[PBEsol on r2SCAN+rVV10 geometries] perovskite SrTiO3 with 1 La for Sr and 1 N for O in 8 formula units, lowest arrangement found, stress-free, space group P1, pseudocubic axes a ≤ b ≤ c (remark: not checked against measurements): mean Born dynamical charge of strontium in the a direction = 2.54 e, average Born dynamical charge of Sr along b = 2.55 e, average Born effective charge of Sr along the c axis = 2.59 e, mean Born dynamical charge of lanthanum in the a direction = 4.16 e, average Born dynamical charge of La along b = 4.19 e, average Born effective charge of La along the c axis = 3.86 e
[PBEsol on r2SCAN+rVV10 geometries] a (001) superlattice of perovskite SrTiO3 and CaZrO3, 1 and 1 cation planes in turn, stress-free, space group Pc, pseudocubic axes a ≤ b (remark: not checked against measurements): mean Born dynamical charge of strontium in the a direction = 2.51 e, average Born dynamical charge of Sr along b = 2.51 e, average Born effective charge of Sr along the c axis = 2.50 e, mean Born dynamical charge of calcium in the a direction = 2.49 e, average Born dynamical charge of Ca along b = 2.49 e, average Born effective charge of Ca along the c axis = 2.47 e
[PBEsol on r2SCAN+rVV10 geometries] perovskite SrTiO3 with 1 Mg for Sr in 8 formula units, stress-free, space group Amm2, pseudocubic axes a ≤ b ≤ c (remark: not checked against measurements): mean Born dynamical charge of strontium in the a direction = 2.45 e, average Born dynamical charge of Sr along b = 2.58 e, average Born effective charge of Sr along the c axis = 2.58 e, mean Born dynamical charge of magnesium in the a direction = 2.33 e, average Born dynamical charge of Mg along b = 2.21 e, average Born effective charge of Mg along the c axis = 2.21 e
[PBEsol on r2SCAN+rVV10 geometries] perovskite (SrTiO3)_4 containing 1 Ti-site In and 1 O-site F, most stable configuration found, fully relaxed, P1 symmetry, pseudocubic a ≤ b ≤ c (remark: not checked against measurements): mean Born dynamical charge of strontium in the a direction = 2.46 e, average Born dynamical charge of Sr along b = 2.58 e, average Born effective charge of Sr along the c axis = 2.57 e, mean Born dynamical charge of titanium in the a direction = 6.55 e, average Born dynamical charge of Ti along b = 5.63 e, average Born effective charge of Ti along the c axis = 6.02 e
[PBEsol on r2SCAN+rVV10 geometries] SrTiO3 (perovskite, 4 f.u. cell, 1 Si in place of Ti), P4/m, cell relaxed at zero pressure, pseudocubic frame with a ≤ b ≤ c (remark: not checked against measurements): mean Born dynamical charge of strontium in the a direction = 2.55 e, average Born dynamical charge of Sr along b = 2.55 e, average Born effective charge of Sr along the c axis = 2.57 e, mean Born dynamical charge of silicon in the a direction = 5.31 e, average Born dynamical charge of Si along b = 5.31 e, average Born effective charge of Si along the c axis = 5.23 e
[PBEsol on r2SCAN+rVV10 geometries] perovskite (SrTiO3)_8 containing 1 Ti-site Sc and 1 O-site F, lowest-energy configuration found, zero stress, space group Cm, pseudocubic axes with a ≤ b ≤ c (remark: not checked against measurements): mean Born dynamical charge of strontium in the a direction = 2.53 e, average Born dynamical charge of Sr along b = 2.53 e, average Born effective charge of Sr along the c axis = 2.57 e, mean Born dynamical charge of titanium in the a direction = 6.84 e, average Born dynamical charge of Ti along b = 6.84 e, average Born effective charge of Ti along the c axis = 6.35 e
[PBEsol on r2SCAN+rVV10 geometries] perovskite SrHfO3 supercell of 8 formula units with 1 Hf replaced by Al and another 1 by Nb, lowest-energy config. found, stress = 0, SG P-1, pseudocubic a ≤ b ≤ c (remark: not checked against measurements): mean Born dynamical charge of strontium in the a direction = 2.54 e, average Born dynamical charge of Sr along b = 2.54 e, average Born effective charge of Sr along the c axis = 2.53 e, mean Born dynamical charge of hafnium in the a direction = 5.72 e, average Born dynamical charge of Hf along b = 5.72 e, average Born effective charge of Hf along the c axis = 5.75 e